Simulation summary

Q: What does r²SCAN give for the (001) surface of Cu4CdZnGe2O8 [P2/c]?
A: The ionization potential (IP) is 4.74 eV.

Q: What does r²SCAN+rVV10 give for Li₄In₆Se₁₁(201̄) [C2, #5]?
A: The ionization potential (IP) is 5.92 eV.